Computed values

When an atomically thin sheet of monoclinic ordered Mo0.5W0.5Te2 in C2/m (1 layer) is calculated with r2SCAN+rVV10, the energy of formation is -0.11 eV/atom. We ran MACE-MPA-0 (machine-learned potential) on orthorhombic Au3Bi in Pmmn and found that its energy of formation is -0.01 eV/atom. We ran DFT (LDA) on rhombohedral Zr3WTiC5 in R3m (remark: doubtful: it includes the strain energy of another functional's geometry) and found that its energy of formation is -0.71 eV/atom. When orthorhombic CdSn3O4 in Amm2 is calculated with DFT (LDA) (remark: doubtful: it includes the strain energy of another functional's geometry), the energy of formation is -1.37 eV/atom. In experiments on RuO2 (P42/mnm), the formation enthalpy is -72.8 kcal/mol (298 K). We ran vdW-DF-C09 on rutile RuO2 and found that its energy of formation is -1.28 eV/atom. In the lab, GaN (P63mc) shows a formation enthalpy of -37.7 kcal/mol (N2 equilibrium pressure). We ran DFT (LDA) on wurtzite GaN in P63mc (remark: doubtful: it includes the strain energy of another functional's geometry) and found that its energy of formation is -0.71 eV/atom. We ran r2SCAN+rVV10 on monoclinic Zr2TiNiSi4 in Pm (remark: doubtful: it includes the strain energy of another functional's geometry) and found that its energy of formation is -0.66 eV/atom. We ran DFT (LDA) on tetragonal IrCuAl2 in P4/mmm (remark: doubtful: it includes the strain energy of another functional's geometry) and found that its energy of formation is -0.57 eV/atom. We ran optB86b-vdW on Sc2GeSiO7 in Cm (remark: doubtful: it includes the strain energy of another functional's geometry) and found that its energy of formation is -3.02 eV/atom. We ran r2SCAN+D3(BJ)-ATM on triclinic ordered Na0.5Li0.5CuO2 in P-1 and found that its energy of formation is -1.20 eV/atom. When Ag4CaCdN2I2 in I4/mmm is calculated with DFT (PBEsol), the energy of formation is -0.01 eV/atom. We ran MACE-MPA-0 (machine-learned potential) on tetragonal TiWCr2C2 in P4mm and found that its energy of formation is -0.35 eV/atom. When CoSi2 (Fm-3m) is measured, the formation enthalpy is -103 kJ/mol. When CaF2-type CoSi2 is calculated with optB86b-vdW (remark: doubtful: it includes the strain energy of another functional's geometry), the energy of formation is -0.46 eV/atom. We ran DFT (PBE) on orthorhombic MgCuAg in Imma (remark: doubtful: it includes the strain energy of another functional's geometry) and found that its energy of formation is -0.06 eV/atom. We ran PET-OMat-S (machine-learned potential) on trigonal Zr3CN2 in P-3m1 and found that its energy of formation is -1.55 eV/atom. When monoclinic ordered Bi2Se0.5S2Te0.5 in Cm is calculated with PBE+D3(BJ), the energy of formation is -0.38 eV/atom. When orthorhombic VCoAg in Imm2 is calculated with DFT (PBE) (remark: doubtful), the energy of formation is 0.19 eV/atom. We ran DFT (r2SCAN) on trigonal Zn3Si2GeP6 in P31m and found that its energy of formation is -0.23 eV/atom. We ran vdW-DF2 on trigonal Sn3SiGeC3 in P3m1 (remark: doubtful: it includes the strain energy of another functional's geometry) and found that its energy of formation is 0.57 eV/atom. When rhombohedral Li7AgAuN3 in R3m is calculated with DFT (r2SCAN) (remark: doubtful: it includes the strain energy of another functional's geometry), the energy of formation is -0.30 eV/atom. We ran MACE-MPA-0 (machine-learned potential) on Cs6O2ICl in P-6m2 and found that its energy of formation is -1.42 eV/atom. We ran PBE+D3(BJ) on monoclinic InGa2Se2S in Cm and found that its energy of formation is -0.57 eV/atom. When an atomically thin sheet of Sn2GeTe2Se4 is calculated with PBE+D3(BJ) (remark: doubtful: it includes the strain energy of another functional's geometry), the energy of formation is -0.10 eV/atom. We ran PET-MAD-S 1.6 (machine-learned potential) on Ta3NbC4 in Pm-3m and found that its energy of formation is -0.72 eV/atom.